compound & space group & system & theory & principal ¹³C hyperfine value (smallest in size) [MHz] & principal ¹³C hyperfine value (middle in size) [MHz] & principal ¹³C hyperfine value (largest in size) [MHz] & core-polarization part of the isotropic ¹³C hyperfine coupling [MHz] \\
\hline
4H-SiC & P63mc & Os on Si's site, 4H polytype, charge +1, spin 1/2, on the quasi-cubic site of Si, about Cs symmetry, nucleus: C with 3 Si at 1.90 Å and 1 Os at 1.97 Å, 1.97 Å from the atom with the most spin & HSE06 hybrid DFT & -3.26 & -12.8 & -14.0 & -1.48 \\